Calculated properties

Calculations on Hf2MoRu [P4/mmm] with DFT (r2SCAN) (remark: without LO-TO splitting) yield a top optical phonon of 218 cm-1.